DFT results

DD-r²SCANH with spin-orbit coupling run on orthorhombic lithium aluminum selenide (LiAlSe2) [Pna21, No. 33] finished: lowest direct band-to-band transition energy minus band gap in DD-r2SCANH = 0.00 eV
DD-r²SCANH with spin-orbit coupling run on Cs2ZrO3 [Cmcm] finished: lowest direct band-to-band transition energy minus band gap in DD-r2SCANH = 0.00 eV
DD-r²SCANH with spin-orbit coupling run on rock-salt CsCl finished: lowest direct band-to-band transition energy minus band gap in DD-r2SCANH = 0.08 eV
DD-r²SCANH run on Ca2TiO4 [Pnma] finished: lowest direct band-to-band transition energy minus band gap in DD-r2SCANH = 0.17 eV